VHfRu2N4 (R3m, No. 160), in the Al2HfVN4 lattice; PBEsol; ⟨dNN⟩: 2.002 Å; avg. NN distance at the Ru site (6 neighbors): 2.114 Å
PtMnSe4 (C2/m, No. 12); rev-vdW-DF2; E_f: -0.4 eV/atom
FeMn3Ti4 (P4/mmm, No. 123), +2% isotropic strain within the (100) plane; PET-OMat-S (machine-learned potential); volume: 14 Å3/atom
ordered Na0.5Li0.5In0.5Ga0.5S2 (C2, No. 5); r²SCAN (remark: doubtful: it includes the strain energy of another functional's geometry); energy relative to the I-4 ordering: 42.23 meV per atom